Simulation summary

Crystal; Case; Theory; Remark; Result
interstitial C at the Σ3 (112)[1-10] symmetric tilt grain boundary in fluorite CoSi2; solute coverage 0.96 atoms/nm²; LAK + Landauer transport; "the same calculation in r2SCAN missed its lab check on pure metals' clean boundaries; may not be converged"; "specific resistance added to the clean boundary's 0.040 fΩ m²; specific resistance 1.84 fΩ m²; mean electron reflection probability 59.8 %; Landauer conductance per area 0.3244 ×10¹⁵ S/m²"
S at the Σ13(431)[-111] symmetric tilt GB in bcc Mo; interstitial solute, areal density 3.95 nm⁻²; r2SCAN + Landauer transport; "this method missed its lab check on pure metals' clean boundaries; may not be converged"; "specific resistance added to the clean boundary's 0.163 fΩ m²; specific resistance 0.974 fΩ m²; mean electron reflection probability 53.5 %; Landauer conductance per area 0.5496 ×10¹⁵ S/m²"
solute C at the asymmetric Σ75 (3 -4 0)/(2 -11 10) interface between two CsCl-type NiAl grains misoriented by 52.2°; lowest-energy decoration found, 4.88 solute atoms per nm²; PBEsol + Landauer transport; "the same calculation in r2SCAN missed its lab check on pure metals' clean boundaries; the solute changed the boundary's structure; a lower structure may exist; may not be converged"; "specific resistance added to the clean boundary's 0.259 fΩ m²; specific resistance 0.948 fΩ m²; mean electron reflection probability (incident from the (3 -4 0) grain) 49.3 %; mean electron reflection probability (incident from the (2 -11 10) grain) 49.7 %; Landauer conductance per area 0.5222 ×10¹⁵ S/m²"
S segregated at the fcc Cu Σ5 (310)[001] symmetric tilt GB; on Cu sites, solute coverage 2.47 atoms/nm²; r2SCAN + Landauer transport; this method missed its lab check on pure metals' clean boundaries; "specific resistance added to the clean boundary's 0.3 fΩ m²; specific resistance 0.454 fΩ m²; mean electron reflection probability 34.2 %; Landauer conductance per area 0.7532 ×10¹⁵ S/m²"
interstitial O solute at the asymmetric Σ75 CSL boundary (3 -4 0)/(2 -11 10) (misorientation angle 52.2°) in CsCl-structure RuAl; number 1 of 127 candidate sites, most stable first, ranked by a machine-learned force field, solute areal density 0.75 nm⁻²; PBEsol + Landauer transport; the same calculation in r2SCAN missed its lab check on pure metals' clean boundaries; "specific resistance added to the clean boundary's 0.080 fΩ m²; specific resistance 1.36 fΩ m²; mean electron reflection probability (incident from the (3 -4 0) grain) 64.9 %; mean electron reflection probability (incident from the (2 -11 10) grain) 65.0 %; Landauer conductance per area 0.4779 ×10¹⁵ S/m²"
hcp-Ru asymmetric 70° (10 -6 -4 1)/(8 -6 -2 -9) grain boundary with H impurities; lowest-energy decoration found, 3.97 solute atoms per nm²; r2SCAN + Landauer transport; this method missed its lab check on pure metals' clean boundaries; "specific resistance added to the clean boundary's 0.001 fΩ m²; specific resistance 0.761 fΩ m²; mean electron reflection probability (incident from the (10 -6 -4 1) grain) 51.7 %; mean electron reflection probability (incident from the (8 -6 -2 -9) grain) 57.5 %; Landauer conductance per area 0.7170 ×10¹⁵ S/m²"
Co on the Si site at the (110) twin boundary in MnP-type NiSi; solute coverage 2.94 atoms/nm²; LDA + Landauer transport; "the same calculation in r2SCAN missed its lab check on pure metals' clean boundaries; what a magnetic solute adds depends strongly on the functional; may not be converged"; "specific resistance added to the clean boundary's 0.44 fΩ m²; specific resistance 1.58 fΩ m²; mean electron reflection probability 49.5 %; Landauer conductance per area 0.3130 ×10¹⁵ S/m²"
B impurity in a Σ5(001) twist boundary of FCC Rh; interstitial solute, areal density 2.77 nm⁻²; r2SCAN + Landauer transport; "this method missed its lab check on pure metals' clean boundaries; the solute changed the boundary's structure; the functionals differ widely on the added resistance; may not be converged"; "specific resistance added to the clean boundary's 0.027 fΩ m²; specific resistance 0.425 fΩ m²; mean electron reflection probability 50.3 %; Landauer conductance per area 1.183 ×10¹⁵ S/m²"
Al at the Σ3 (112)[1-10] symmetric tilt grain boundary in fcc Ir; substituting for Ir, 2.76 solute atoms per nm²; PBEsol + Landauer transport; "the same calculation in r2SCAN missed its lab check on pure metals' clean boundaries; may not be converged"; "specific resistance added to the clean boundary's 0.144 fΩ m²; specific resistance 0.707 fΩ m²; mean electron reflection probability 58.7 %; Landauer conductance per area 0.8307 ×10¹⁵ S/m²"
fcc Al Σ7(321)[-111] symmetric tilt GB with Cu solute; on Al sites, solute coverage 3.35 atoms/nm²; PBEsol + Landauer transport; "the same calculation in r2SCAN missed its lab check on pure metals' clean boundaries; may not be converged"; "specific resistance added to the clean boundary's 0.054 fΩ m²; specific resistance 0.379 fΩ m²; mean electron reflection probability 35.9 %; Landauer conductance per area 0.9469 ×10¹⁵ S/m²"
S substituting for Sc at the Σ3 (112)[1-10] symmetric tilt grain boundary in L12 Al3Sc; solute coverage 0.61 atoms/nm²; LAK + Landauer transport; "the same calculation in r2SCAN missed its lab check on pure metals' clean boundaries; may not be converged"; "specific resistance added to the clean boundary's 0.070 fΩ m²; specific resistance 1.84 fΩ m²; mean electron reflection probability 50.9 %; Landauer conductance per area 0.2760 ×10¹⁵ S/m²"
Ag substituting for Al at the (101)[010] symmetric tilt grain boundary in θ-CuAl2; 4.34 solute atoms per nm²; LAK + Landauer transport; "the same calculation in r2SCAN missed its lab check on pure metals' clean boundaries; a lower structure of the clean boundary exists; may not be converged"; "specific resistance added to the clean boundary's 0.031 fΩ m²; specific resistance 0.708 fΩ m²; mean electron reflection probability 40.4 %; Landauer conductance per area 0.5705 ×10¹⁵ S/m²"